Simulation summary

Compound; System; Functional; Remark; Result
Si(100)-(2×1) passivated with one Cl per dimer atom (two per dimer); "etch step Cl(g) → Cl (on its neighbour Si), with the surface's Si-Si parted (the first reaction of Cl• near the Si-Si dimer bond of (*O)(*Si)(*SiCl)SiCl; O inserted in one of its back bonds), surface area of 1.18 nm² per cell"; HSE06-D3(BJ)//r²SCAN+rVV10; "not checked against measurements; without the halogen atom's spin-orbit coupling"; reaction energy (from the separated reactants to the product) -1.43 eV
reaction TaH(NH3)Cp2* → TaHCp2* + NH3* on N-terminated ε-TaN(10-11); -; r²SCAN+rVV10//rev-vdW-DF2; "this method puts whole depositions too far uphill; an adsorbate's ring lies on the surface, and has nearly left its metal"; reaction energy (each species adsorbed separately) -1.63 eV